[DFT-r2SCAN] InAs (space group #216), under negative hydrostatic pressure: mean stress σm in hydrostatic tension at 0.8% mean normal strain = 1.30 GPa, mean stress σm in hydrostatic tension at 2% mean normal strain = 2.98 GPa, mean stress σm in hydrostatic tension at 4% mean normal strain = 5.12 GPa, mean stress σm in hydrostatic tension at 6% mean normal strain = 6.62 GPa, mean stress σm in hydrostatic tension at 8% mean normal strain = 7.64 GPa, mean stress σm in hydrostatic tension at 10% mean normal strain = 8.27 GPa